- Rb$_{2}$Ga$_{2}$B$_{2}$P$_{4}$O$_{16}$(OH)$_{2}$ (P$\bar{1}$, no. 2): DFT-r2SCAN magnetic moment 0.00 μB/atom
- monoclinic hafnium tetrafluoride: DFT-r2SCAN computed band gap 6.15 eV